First-principles data

Within r²SCAN+rVV10, the etch step CHF3(g) → CF2 (near the surface, with no covalent bond to it) + F (on 1 Al) + H (on 1 O) (CHF3 breaking its C-F bond) on bare surface of noncrystalline Al<sub>2</sub>O<sub>3</sub> (1.11 nm² cell) (remark: one patch of a glass that a learned potential made; other bonds change too) is found to have a zero-point correction to the activation barrier (from the adsorbed state) of -0.16 eV and a zero-point correction to the transition-state energy (relative to the separated reactants) of -0.14 eV.